| compound | functional | remark | segregation energy from its most stable site in bulk Ir (negative if bound) [eV] |
|---|---|---|---|
| Cl diffusion along the Σ3 (111)[1-10] symmetric tilt grain boundary in fcc Ir | GGA-PBEsol | the same calculation in r2SCAN missed its lab check | -0.39 |